Computed values

1. InYSe₃ (R3m), freestanding sheet, 1 layer: rVV10 (remark: doubtful) E_vac − E_VBM 5.05 eV
2. Sb₂OS₂ (100) (Cmc2₁), 3.9 Å film: r²SCAN (remark: doubtful: the cells may differ in a second way, such as a distortion that only some of them made, so their differences needn't come from the stated change) E_vac − E_VBM 5.73 eV